First-principles data

a single C adatom on bare InAs(110) was studied in r²SCAN+rVV10 (remark: a lower site may have been missed), where its distance to the nearest As atom (at the easiest hop's saddle) equals 1.90 Å, its height above the clean surface's outermost atom (at the easiest hop's saddle) equals -0.63 Å, its Bader charge (at the easiest hop's saddle) equals -0.81 e and its magnitude of its Hirshfeld spin moment (at the easiest hop's saddle) equals 0.06 μB.